According to r²SCAN, an O atom (neighbours Zn at 1.89 Å (which has 4 O), Zn at 1.96 Å (4 O), In at 2.05 Å (4 O), In at 2.62 Å (6 O); 1.84 Å from the defect) at an O vacancy (charge +2; the missing O was bonded to 2 In, 1 Ga and 1 Zn; nearest metals Zn at 2.0 Å, In at 2.2 Å, Ga at 2.3 Å, In at 2.6 Å and Zn at 3.1 Å) in amorphous indium gallium zinc oxide with an atomic ratio of In:Ga:Zn = 4:2:3 (remark: such values missed their lab check; a learned potential made the glass) has a ¹⁷O QCC (C_Q) of 3.11 MHz and an electric field gradient asymmetry parameter of 0.64. At the HSE06 on r²SCAN geometries level, an O atom (bonded to 3 In; 2.46 Å from the defect) at interstitial H (charge -1; as a hydroxyl; nearest metals In at 2.6 Å, In at 2.7 Å, In at 2.7 Å, In at 3.2 Å and In at 3.2 Å) in non-crystalline In2O3 (remark: such values missed their lab check; a learned potential made the glass; it may ionize in a larger cell; metals trap two of the electrons, and in HSE06 such forms are almost never as stable as charge +1; includes a lasting rearrangement of the glass) shows a ¹⁷O QCC (C_Q) of 2.91 MHz. According to LAK on r²SCAN geometries, an O atom (bonded to 2 In and 1 Ga; 3.29 Å from the defect) at an O vacancy holding one H (charge +1; as H on metal; the missing O was bonded to 2 In and 1 Zn; nearest metals In at 2.0 Å, In at 2.2 Å, Zn at 2.6 Å, Ga at 3.4 Å and Ga at 3.6 Å) in non-crystalline InGaZnO4 (remark: such values missed their lab check; a learned potential made the glass; includes a lasting rearrangement of the glass) has a ¹⁷O QCC (C_Q) of 3.43 MHz. At the LAK on r²SCAN geometries level, an O atom (bonded to 1 Ga and 3 Zn at 1.87 to 2.12 Å) in amorphous indium gallium zinc oxide with an atomic ratio of In:Ga:Zn = 1:3:2 (melt-quench model no. 4, without defects) (remark: such values missed their lab check; a learned potential made the glass) shows a ¹⁷O QCC (C_Q) of 1.69 MHz. At the LAK on r²SCAN geometries level, an O atom (bonded to 4 Zn; 3.19 Å from the defect) at interstitial H (charge -1; as H on metal; nearest metals Zn at 1.7 Å, Zn at 1.9 Å, Zn at 2.3 Å, Zn at 2.6 Å and Zn at 3.1 Å) in amorphous In-Zn oxide (In:Zn = 1:5) (remark: such values missed their lab check; a learned potential made the glass; usually not the lowest form at this charge) shows a ¹⁷O QCC (C_Q) of -1.91 MHz. At the LAK on r²SCAN geometries level, an O atom (bonded to 1 Ga and 3 Zn; 3.27 Å from the defect) at interstitial H (charge +1; as a hydroxyl; nearest metals Zn at 2.5 Å, Zn at 2.5 Å, Zn at 2.5 Å, Zn at 2.9 Å and Ga at 2.9 Å) in gallium zinc oxide (amorphous, 1 Ga per 2 Zn) (remark: such values missed their lab check; a learned potential made the glass) shows a ¹⁷O QCC (C_Q) of -2.18 MHz. According to LAK on r²SCAN geometries, an O atom (bonded to 3 In and 1 Ga; 3.15 Å from the defect) at interstitial H (charge +1; as a hydroxyl; nearest metals Ga at 2.4 Å, In at 2.4 Å, Ga at 2.6 Å, Ga at 2.6 Å and In at 2.8 Å) in indium gallium oxide (amorphous, 2 In per 1 Ga) (remark: such values missed their lab check; a learned potential made the glass; includes a lasting rearrangement of the glass) has a ¹⁷O QCC (C_Q) of -3.20 MHz. At the LAK on r²SCAN geometries level, an O atom (bonded to 1 In and 2 Ga; 3.86 Å from the defect) at an O vacancy holding one H (charge -1; as H on metal; the missing O was bonded to 3 Ga; nearest metals Ga at 1.4 Å, Zn at 2.0 Å, Ga at 2.3 Å, Zn at 3.0 Å and Ga at 3.2 Å) in amorphous indium gallium zinc oxide with an atomic ratio of In:Ga:Zn = 1:2:1 (remark: such values missed their lab check; a learned potential made the glass; metals trap two of the electrons, and in HSE06 such forms are almost never as stable as charge +1) shows a ¹⁷O QCC (C_Q) of 5.33 MHz. According to LAK on r²SCAN geometries, an O atom (bonded to 3 In; 3.72 Å from the defect) at interstitial H (charge -1; as a hydroxyl; nearest metals Zn at 2.4 Å, In at 2.5 Å, In at 2.5 Å, In at 2.6 Å and In at 2.9 Å) in amorphous indium gallium zinc oxide with an atomic ratio of In:Ga:Zn = 2:3:1 (remark: such values missed their lab check; a learned potential made the glass; metals trap two of the electrons, and in HSE06 such forms are almost never as stable as charge +1; includes a lasting rearrangement of the glass) has a ¹⁷O QCC (C_Q) of 5.91 MHz. At the HSE06 on r²SCAN geometries level, an O atom (bonded to 1 In, 1 Ga and 1 Zn; 1.85 Å from the defect) at interstitial H (charge -1; as a hydroxyl; nearest metals Ga at 2.4 Å, In at 2.7 Å, In at 2.8 Å, Zn at 3.0 Å and In at 3.0 Å) in amorphous indium gallium zinc oxide with an atomic ratio of In:Ga:Zn = 1:1:2 (remark: such values missed their lab check; a learned potential made the glass; it may ionize in a larger cell; metals trap two of the electrons, and in HSE06 such forms are almost never as stable as charge +1; includes a lasting rearrangement of the glass) shows a ¹⁷O QCC (C_Q) of 3.80 MHz. According to r²SCAN, an O atom (bonded to 1 In and 2 Zn; 3.61 Å from the defect) at interstitial H (charge -1; as a hydroxyl; nearest metals In at 2.5 Å, Zn at 2.5 Å, In at 2.9 Å, Zn at 3.0 Å and In at 3.2 Å) in amorphous indium gallium zinc oxide with an atomic ratio of In:Ga:Zn = 2:2:1 (remark: such values missed their lab check; a learned potential made the glass; metals trap two of the electrons, and in HSE06 such forms are almost never as stable as charge +1; includes a lasting rearrangement of the glass) has a ¹⁷O QCC (C_Q) of 3.59 MHz and an electric field gradient asymmetry parameter of 0.36. At the r²SCAN level, an O atom (bonded to 1 In and 2 Ga; 2.98 Å from the defect) at interstitial H (charge -1; as H on metal; nearest metals Ga at 1.5 Å, Ga at 2.2 Å, Ga at 2.8 Å, Ga at 3.1 Å and Ga at 3.7 Å) in indium gallium oxide (amorphous, 1 In per 2 Ga) (remark: such values missed their lab check; a learned potential made the glass; usually not the lowest form at this charge; includes a lasting rearrangement of the glass) shows a ¹⁷O QCC (C_Q) of 4.04 MHz and an electric field gradient asymmetry parameter of 0.87. At the r²SCAN level, an O atom (neighbours Ga at 1.81 Å (which has 5 O), In at 2.06 Å (5 O), In at 2.10 Å (5 O); 2.47 Å from the defect) at interstitial H (charge -1; as H on metal; nearest metals Ga at 1.7 Å, In at 2.0 Å, Ga at 3.3 Å, In at 3.3 Å and In at 3.4 Å) in indium gallium oxide (amorphous, 1 In per 1 Ga) (remark: such values missed their lab check; a learned potential made the glass; usually not the lowest form at this charge; the sign means little, as η is near 1) shows a ¹⁷O QCC (C_Q) of -4.90 MHz and an electric field gradient asymmetry parameter of 1. According to HSE06 on r²SCAN geometries, an O atom (bonded to 2 In and 1 Ga; 3.17 Å from the defect) at an O vacancy (charge 0; the missing O was bonded to 4 In; nearest metals In at 1.7 Å, In at 2.1 Å, In at 2.2 Å, In at 2.4 Å and Ga at 3.4 Å) in amorphous indium gallium zinc oxide with an atomic ratio of In:Ga:Zn = 3:1:2 (remark: such values missed their lab check; a learned potential made the glass; includes a lasting rearrangement of the glass) has a ¹⁷O QCC (C_Q) of 4.88 MHz. According to r²SCAN, an O atom (bonded to 2 In, 1 Ga and 1 Zn; 2.70 Å from the defect) at an O vacancy (charge +2; the missing O was bonded to 3 In and 1 Ga; nearest metals In at 2.2 Å, In at 2.3 Å, In at 2.4 Å, Ga at 2.4 Å and In at 3.1 Å) in amorphous indium gallium zinc oxide with an atomic ratio of In:Ga:Zn = 4:1:1 (remark: such values missed their lab check; a learned potential made the glass) has a ¹⁷O QCC (C_Q) of -2.43 MHz and an electric field gradient asymmetry parameter of 0.10. According to LAK on r²SCAN geometries, an O atom (bonded to 2 In and 1 Ga; 2.68 Å from the defect) at interstitial H (charge -1; as H on metal; nearest metals Zn at 1.6 Å, In at 2.0 Å, In at 2.4 Å, Zn at 2.8 Å and Ga at 3.7 Å) in amorphous indium gallium zinc oxide with an atomic ratio of In:Ga:Zn = 2:1:1 (remark: such values missed their lab check; a learned potential made the glass; usually not the lowest form at this charge; includes a lasting rearrangement of the glass) has a ¹⁷O QCC (C_Q) of 5.03 MHz. At the LAK on r²SCAN geometries level, an O atom (bonded to 1 In and 3 Zn at 1.91 to 2.14 Å) in amorphous In-Ga-Zn oxide (In:Ga:Zn = 1:1:4) (defect-free, quenched sample 4) (remark: such values missed their lab check; a learned potential made the glass) shows a ¹⁷O QCC (C_Q) of -3.52 MHz. At the r²SCAN level, an O atom (bonded to 3 In and 1 Zn at 1.96 to 2.59 Å) in indium zinc oxide (amorphous, 1 In per 1 Zn) (melt-quench model no. 2, without defects) (remark: such values missed their lab check; a learned potential made the glass; the sign means little, as η is near 1) shows a ¹⁷O QCC (C_Q) of 2.47 MHz and an electric field gradient asymmetry parameter of 0.92. At the HSE06 on r²SCAN geometries level, an O atom (bonded to 3 In and 1 Zn; 3.42 Å from the defect) at interstitial H (charge -1; as a hydroxyl; nearest metals Zn at 2.4 Å, Zn at 2.4 Å, In at 2.7 Å, In at 2.7 Å and Ga at 2.7 Å) in amorphous indium gallium zinc oxide with an atomic ratio of In:Ga:Zn = 5:1:3 (remark: such values missed their lab check; a learned potential made the glass; it may ionize in a larger cell; metals trap two of the electrons, and in HSE06 such forms are almost never as stable as charge +1; the sign means little, as η is near 1) shows a ¹⁷O QCC (C_Q) of 1.84 MHz. According to HSE06 on r²SCAN geometries, an O atom (bonded to 3 In and 1 Ga; 2.80 Å from the defect) at an O vacancy (charge +2; the missing O was bonded to 2 In, 1 Ga and 1 Zn; nearest metals Zn at 1.9 Å, In at 2.3 Å, In at 2.5 Å, Ga at 2.5 Å and Ga at 3.6 Å) in amorphous In-Ga-Zn oxide (In:Ga:Zn = 10:1:1) (remark: such values missed their lab check; a learned potential made the glass) has a ¹⁷O QCC (C_Q) of 3.71 MHz. At the r²SCAN level, an O atom (bonded to 2 In, 1 Ga and 1 Zn; 3.26 Å from the defect) at an O vacancy (charge +2; the missing O was bonded to 1 In, 2 Ga and 1 Zn; nearest metals Zn at 2.3 Å, In at 2.6 Å, Ga at 2.8 Å, Ga at 2.9 Å and Ga at 3.1 Å) in amorphous indium gallium zinc oxide with an atomic ratio of In:Ga:Zn = 1:3:6 (remark: such values missed their lab check; a learned potential made the glass; the sign means little, as η is near 1) shows a ¹⁷O QCC (C_Q) of -3.36 MHz and an electric field gradient asymmetry parameter of 0.94.